Calculated properties

Calculations on rhombohedral Nb₂CN [R3̄m, #166] with r²SCAN yield a shear elastic modulus of 170 GPa and a Young modulus of 432 GPa.